{"compound": "orthorhombic C3Mo4Si", "space_group": "Pmm2, #25", "system": "substitutional boron on the carbon site (site 2 of 3), 8.33% B doping", "method": "r2SCAN+SOC", "density of states within about 0.4 eV of the Fermi energy [states/eV per atom]": 0.383}
{"compound": "orthorhombic La2NiS", "space_group": "Cmcm, #63", "method": "HSE03", "density of states within about 0.4 eV of the Fermi energy [states/eV per atom]": 0.639}